First-principles data

| formula | symmetry | system | method | remark | result |
|---|---|---|---|---|---|
| ZrTiSi2 | Pmn21 | - | DFT-r2SCAN | - | N(E) within ~0.2 eV of E_F 0.266 states/eV per atom; G_H 101.7 GPa; VRH Young's modulus 249.1 GPa |
| delta-TiH2(110) slab | - | film thickness 4.6 Å | WC | - | N(E) within ~0.2 eV of E_F 0.580 states/eV per atom |
| HfSnSe2Te2 | Pm | free-standing 2D crystal, thickness 1 layer | PBE+D3(BJ) | doubtful | N(E) within ~0.2 eV of E_F 0.234 states/eV per atom |
| B20 NiSi | P213 | - | DFT-PBE | - | N(E) within ~0.2 eV of E_F 0.347 states/eV per atom |